When Bi2(CO3)2(SO4) in P-421m is calculated with r2SCAN meta-GGA, the density is 4.57 g/cm³, the energy above competing phases is 30 meV/atom and the cohesive energy is 4.83 eV/atom.
We ran r2SCAN meta-GGA on tetragonal ordered Hf<sub>0.5</sub>Ti<sub>0.5</sub>ZnAl<sub>2</sub> in P4/mmm and found that its magnetic moment is 0.00 μB/atom.
When tetragonal potassium bifluoride is calculated with r2SCAN+rVV10, the magnetic moment is 0.00 μB/atom.
When orthorhombic LiMg<sub>2</sub>HgIn<sub>2</sub> in Pmma is calculated with r2SCAN meta-GGA, the magnetic moment is 0.00 μB/atom.